Mo(C6H6)2-adsorbed α-cristobalite SiO2 (101) surface, 4.9 single silanol groups/nm², molecularly adsorbed at 0.61 per nm²
functional: r²SCAN+rVV10
remark: this method missed its lab check
energy of adsorption, negative when adsorption is favorable: -0.84 eV

MoO2Cl2 on θ-TaN(0001) with a full NH layer in place of the next N layer, molecularly adsorbed at 1.12 per nm²
functional: r²SCAN+rVV10
remark: not checked against measurements; an idealized termination
energy of adsorption, negative when adsorption is favorable: -0.92 eV

InMe3 adsorbed on fluorinated anatase TiO2(101), with 5.2 terminal F and 5.2 bridging F per nm², coverage 0.86 per nm², intact
functional: RPBE-D3//r²SCAN+rVV10
remark: not checked against measurements; its spin isn't that in which it was relaxed; the gap nearly closes, so it's sensitive to the cell and method; at best metastable, as a reacted form is lower in r2SCAN+rVV10
energy of adsorption, negative when adsorption is favorable: -0.57 eV

IrO2 on Ir(211)
functional: RPBE//rev-vdW-DF2
remark: the same calculation in rev-vdW-DF2 missed its lab check
Ead (negative = bound): -3.99 eV
formation energy E_f with respect to solid iridium and gaseous H2O and H2: 1.55 eV

SiMe4 adsorbed on amorphous Si3N4 with 4.3 NH2 and 4.3 NH per nm², molecularly adsorbed at 0.86 per nm²
functional: ωB97M-V//r²SCAN+rVV10
remark: not checked against measurements; one small patch, and a learned potential made the glass; the surface is metastable, as it has a lower form
energy of adsorption, negative when adsorption is favorable: -0.52 eV

pyridine on clean W(110), molecularly adsorbed at 0.88 per nm²
functional: RPA@PBEsol//r²SCAN+rVV10
remark: not checked against measurements; the RPA's k-mesh may be too coarse
energy of adsorption, negative when adsorption is favorable: -2.70 eV

adsorbed O2 on Rh(111) with preadsorbed Cl at 6.0 atoms/nm², surface cell area 1.01 nm²
functional: rev-vdW-DF2
remark: this method missed its lab check on clean surfaces
Ead (negative = bound): -1.28 eV

acetylacetone (enol) adsorbed on hydroxylated monoclinic HfO2(001), with 7.6 bridging OH per nm², molecularly adsorbed at 0.95 per nm²
functional: RPBE-D3//r²SCAN+rVV10
remark: not checked against measurements; at best metastable, as a reacted form is lower in r2SCAN+rVV10
energy of adsorption, negative when adsorption is favorable: -0.91 eV

SF4/RuAl(110) adsorption system with a bare substrate, molecularly adsorbed at 1.00 per nm²
functional: r²SCAN+rVV10
remark: this method missed its lab check; at best metastable, as a reacted form is lower in r2SCAN+rVV10
energy of adsorption, negative when adsorption is favorable: -0.35 eV

SiMe2(NMe2)2 adsorbed on fluorinated α-Al2O3(0001), with 15.3 bridging F per nm², coverage 0.73 per nm², intact
functional: rev-vdW-DF2//r²SCAN+rVV10
remark: not checked against measurements
energy of adsorption, negative when adsorption is favorable: -0.39 eV

SOCl2 on p(2×2)-O/Ru(0001), 0.25 ML O in hcp hollows, molecularly adsorbed at 0.99 per nm²
functional: vdW-DF2
remark: not checked against measurements; at best metastable, as a reacted form is lower in r2SCAN+rVV10
energy of adsorption, negative when adsorption is favorable: -0.58 eV

adsorbed Mo(C6H6)2 on Mo(110) with preadsorbed O at 11.4 atoms/nm², surface cell area 1.75 nm²
functional: RPBE//rev-vdW-DF2
remark: the same calculation in rev-vdW-DF2 missed its lab check on clean surfaces; includes a transfer of charge that depends on the cell, and is probably overstated; the layer has a lower arrangement that the search missed
Ead (negative = bound): -0.92 eV